[r2SCAN+U+rVV10 shifted to the HSE06 gap] Fe2H2Br7 in P1: calculated absorption onset energy minus bandgap = 0.13 eV, E_onset (direct absorption, α = 10/μm) = 3.08 eV, coefficient of direct absorption for 589 nm light = 0.00 per μm, maximum theoretical PV efficiency for a 0.5-micrometer-thick absorber (direct absorption only) = 11.7 %